- In(SeO4)F (C2/m): r2SCAN (remark: has imaginary modes) lowest phonon frequency ω_min (imaginary shown as negative) -88 cm⁻¹, maximum phonon frequency 988 cm⁻¹, highest longitudinal-optic mode frequency at the Brillouin zone centre 986 cm⁻¹
- K3AgCr2O8 (P-3m1): r2SCAN (remark: has imaginary modes) lowest phonon frequency ω_min (imaginary shown as negative) -39 cm⁻¹, maximum phonon frequency 1025 cm⁻¹, highest longitudinal-optic mode frequency at the Brillouin zone centre 1025 cm⁻¹
- Si(PO4)(OH) (C2/c): r2SCAN (remark: has imaginary modes) lowest phonon frequency ω_min (imaginary shown as negative) -124 cm⁻¹, maximum phonon frequency 3657 cm⁻¹, highest longitudinal-optic mode frequency at the Brillouin zone centre 3657 cm⁻¹
- RbCu2Br3 (Cmcm): r²SCAN+rVV10 (remark: has imaginary modes) lowest phonon frequency ω_min (imaginary shown as negative) -11 cm⁻¹, maximum phonon frequency 222 cm⁻¹, highest longitudinal-optic mode frequency at the Brillouin zone centre 222 cm⁻¹